Crystal & Symmetry & Method & Remark & Enthalpy of mixing ΔH$_{mix}$ from the P$\bar{6}$m2 end members BaMg$_{6}$Ag$_{4}$ and BaMg$_{6}$Au$_{4}$ [meV atom⁻¹] \\
\hline
BaMg$_{6}$Ag$_{3}$Au & P$\bar{6}$m2, No. 187 & r²SCAN+D4 & doubtful: it includes the strain energy of another functional's geometry & -15.31 \\